Simulation summary

With r2SCAN meta-GGA, we obtain for an O atom (bonded to 1 In, 1 Ga and 1 Zn; 3.48 Å from the defect) at an O vacancy (charge 0; the missing O was bonded to 1 In, 1 Ga and 2 Zn; nearest metals Zn at 1.6 Å, Zn at 1.7 Å, In at 2.2 Å, Ga at 2.4 Å and Zn at 2.8 Å) in a-InGaZnO (In:Ga:Zn = 1:3:6) (remark: not checked against measurements; a learned potential made the glass; with the core hole its sign may differ) an initial-state O 1s binding-energy shift (relative to its element's mean in the defect-free film) of -0.34 eV and an initial-state O 1s binding-energy shift (relative to the same atom without the defect) of -0.20 eV. With LAK on r2SCAN geometries, we obtain for an O atom (bonded to 4 In; 3.05 Å from the defect) at interstitial H (charge +1; as a hydroxyl; nearest metals In at 2.7 Å, Zn at 2.7 Å, In at 2.8 Å, In at 2.9 Å and In at 3.2 Å) in amorphous In-Zn oxide (In:Zn = 5:1) (remark: such values missed their lab check; a learned potential made the glass; includes a lasting rearrangement of the glass) a quadrupole coupling C_Q of ¹⁷O of 2.89 MHz. Calculations on the reaction H2S(g) → SH* + H* (dissociative adsorption; SH goes to the In atom and H to the Sb atom) at two bonded surface atoms (bare In and bare Sb) on unpassivated clean InSb(110) surface (1.80 nm² cell) with transition-state theory on RPBE//r2SCAN+rVV10 (remark: r2SCAN+rVV10 missed its lab check on barriers) yield a log10 of the rate of crossing the barrier in s⁻¹ (from the gas at 1 Torr, per free site, 300 °C) of -3.8, a log10 of the rate of crossing the barrier in s⁻¹ (from the gas at 1 Torr, per free site, 400 °C) of -2.8 and a log10 of the rate of crossing the barrier in s⁻¹ (from the gas at 1 Torr, per free site, 500 °C) of -2.0. With PBEsol on HSE06 geometries, we obtain for an N vacancy (charge +1; 3.2 Å into the amorphous Si2N2O from the interface; nearest its centre are Si at 1.5 Å, Si at 1.8 Å and O at 2.4 Å) in a stack of Si₂N₂O/Si(001) (remark: atoms' shifts narrowly missed their lab check; one small model of the interface) an initial-state Si 2p binding-energy shift caused by the defect (one atom 3.4 Å from the defect's centre) of 0.08 eV, an initial-state Si 2p binding-energy shift caused by the defect (one atom 3.5 Å from the defect's centre, the lower in value of 2 sorts there) of 0.14 eV and an initial-state Si 2p binding-energy shift caused by the defect (one atom 3.5 Å from the defect's centre, the higher in value of 2 sorts there) of 0.39 eV.